{"formula": "amorphous Al₂O₃ with 7.2 OH/nm²", "case": "reaction O-H* + Ru(EtCp)(NC4H4) → O-Ru(NC4H4)* + EtCpH (Ru(EtCp)(NC4H4) = (ethylcyclopentadienyl)(pyrrolyl)ruthenium), lateral cell area 1.11 nm², under 10 Pa of gas", "xc": "transition-state theory on HSE06-D3(BJ)//r2SCAN+rVV10", "remark": "r2SCAN+rVV10 missed its lab check on sticking probabilities; a lower path may exist; an upper limit; one patch of a glass that a learned potential made; the slab has a lower form; with estimated vibrations", "log10 of the net turnover frequency in s⁻¹ at 150 °C, neglecting competing reactions": -23.5, "log10 of the net turnover frequency in s⁻¹ at 250 °C, neglecting competing reactions": -15.7, "log10 of the net turnover frequency in s⁻¹ at 350 °C, neglecting competing reactions": -10.5, "log10 of the net turnover frequency in s⁻¹ at 450 °C, neglecting competing reactions": -8.1}
{"formula": "amorphous SiO2 with 4.1 OH per nm²", "case": "reaction O-H* + AlMe2(OiPr) → O-AlMe(OiPr)* + CH4 (AlMe2(OiPr) = isopropoxodimethylaluminium) at a full inhibitor layer of (dimethylamino)trimethylsilane (bound by SiMe3(NMe2) + H* → SiC3H9* + C2H7N; 2.8 per nm²), less one molecule per cell,, 1.45 nm² cell, gas at 10 Pa", "xc": "transition-state theory on HSE06-D3(BJ)//r2SCAN+rVV10", "remark": "not checked against measurements; an unconfirmed saddle; one patch of a glass that a learned potential made; the separated products may be too high; the slab has a lower form; with estimated vibrations", "log10 of the net turnover frequency in s⁻¹ at 150 °C, neglecting competing reactions": 2.1, "log10 of the net turnover frequency in s⁻¹ at 250 °C, neglecting competing reactions": 1.2, "log10 of the net turnover frequency in s⁻¹ at 350 °C, neglecting competing reactions": 0.5}
{"formula": "β-Si3N4(0001) with 6.0 OH and 6.0 NH per nm²", "case": "reaction Mo(MeCp)(CO)2(NO) → Mo(MeCp)(CO)(NO)* + CO (Mo(MeCp)(CO)2(NO) = dicarbonyl(methylcyclopentadienyl)(nitrosyl)molybdenum), 1.50 nm² cell, gas at 10 Pa", "xc": "transition-state theory on ωB97M-V//r2SCAN+rVV10", "remark": "r2SCAN+rVV10 missed its lab check on sticking probabilities; a lower path may exist; the slab has a lower form; with estimated vibrations", "log10 of the net turnover frequency in s⁻¹ at 150 °C, neglecting competing reactions": -7.3, "log10 of the net turnover frequency in s⁻¹ at 250 °C, neglecting competing reactions": -6.2, "log10 of the net turnover frequency in s⁻¹ at 350 °C, neglecting competing reactions": -5.4, "log10 of the net turnover frequency in s⁻¹ at 450 °C, neglecting competing reactions": -4.8}
{"formula": "clean Ru(0001) surface", "case": "reaction BuSH → SBu* + H* (by S-H scission; BuSH = butanethiol), lateral cell area 1.01 nm², under 10 Pa of gas", "xc": "transition-state theory on r2SCAN+rVV10", "remark": "this method missed its lab check on sticking probabilities", "log10 of the net turnover frequency in s⁻¹ at 150 °C, neglecting competing reactions": 4.4, "log10 of the net turnover frequency in s⁻¹ at 250 °C, neglecting competing reactions": 4.4, "log10 of the net turnover frequency in s⁻¹ at 350 °C, neglecting competing reactions": 4.3, "log10 of the net turnover frequency in s⁻¹ at 450 °C, neglecting competing reactions": 4.3}
{"formula": "clean W(110) surface", "case": "reaction MoF6 → MoF5* + F* at a full inhibitor layer of acetylacetone (enol) (bound by Hacac → C5H7O2* + ½ H2; 2.7 per nm²), less one molecule per cell,, lateral cell area 1.48 nm², under 10 Pa of gas", "xc": "transition-state theory on optB88-vdW//r2SCAN+rVV10", "remark": "not checked against measurements; from a constrained structure, not a true saddle; with estimated vibrations", "log10 of the net turnover frequency in s⁻¹ at 250 °C, neglecting competing reactions": 4.2, "log10 of the net turnover frequency in s⁻¹ at 400 °C, neglecting competing reactions": 4.1, "log10 of the net turnover frequency in s⁻¹ at 550 °C, neglecting competing reactions": 4.0}
{"formula": "amorphous HfO₂ with 6.7 OH/nm²", "case": "reaction O-H* + InMe3 → O-InMe2* + CH4 (InMe3 = trimethylindium), lateral cell area 1.19 nm², under 10 Pa of gas", "xc": "transition-state theory on rev-vdW-DF2//r2SCAN+rVV10", "remark": "this method missed its lab check on sticking probabilities; one patch of a glass that a learned potential made", "log10 of the net turnover frequency in s⁻¹ at 150 °C, neglecting competing reactions": 4.3, "log10 of the net turnover frequency in s⁻¹ at 250 °C, neglecting competing reactions": 3.8, "log10 of the net turnover frequency in s⁻¹ at 350 °C, neglecting competing reactions": 3.0, "log10 of the net turnover frequency in s⁻¹ at 450 °C, neglecting competing reactions": 2.4}